Simulation summary

hcp ruthenium, under biaxial strain of -1.5% in the (10$\bar{1}$0) plane by GFN1-xTB (tight binding) → frequency of the lowest Γ-point optical mode (negative values denote imaginary frequencies) 165.7 1/cm
Ag$_5$CuSn$_2$ in No. 6, +3% strain along [100], no Poisson relaxation by PBE → ⟨d$_{NN}$⟩ 2.937 Å, shortest bond length from Sn to its first coordination sphere 2.935 Å, distance from Sn to its farthest first-shell neighbor 3.114 Å
ordered LiCl$_{0.8}$Br$_{0.2}$ in No. 139 by PET-OMat-S (machine-learned potential) → formation energy per atom -1.9 eV/atom
ordered Ge$_{0.5}$Si$_{2.5}$N$_4$ in No. 6, (100) biaxial strain, ε$_∥$ = -3.6%, ε$_⊥$ = 0 by r2SCAN → frequency of the lowest Γ-point optical mode (negative values denote imaginary frequencies) 144.0 1/cm, one-third of the trace of the high-frequency dielectric tensor 4.032, polarization-averaged long-wavelength refractive index 2.008
SrAlGeH in No. 156 by PBEsol → VRH shear modulus G 41.59 GPa, polycrystalline Young's modulus (Hill) 98.65 GPa, single-crystal elastic constant C11 143.2 GPa, single-crystal elastic constant C12 38.92 GPa, single-crystal elastic constant C13 23.28 GPa
zirconium tetrachloride (ZrCl$_4$) in No. 13, uniaxially strained by -1% along [100] by LDA → computed minimum direct band gap 3.476 eV
CoPtCu in No. 156, (0001) biaxial strain, ε$_∥$ = +4.5%, ε$_⊥$ = 0 by PBE → density of states N(E) averaged over approximately E$_F$ ± 0.2 eV 1.169 states/eV per atom, Fermi-surface average of v$_F$ 2.983 10⁵ m/s, spin polarization near E$_F$ -65.77 %, maximum atom-resolved spin moment 1.877 μ_B, strain energy 67.64 meV/atom, ⟨σ$_∥$⟩ (tension positive) 15.88 GPa
GdLuBr$_6$, ultrathin sheet by PBE → conduction band minimum below the vacuum level 5.2 eV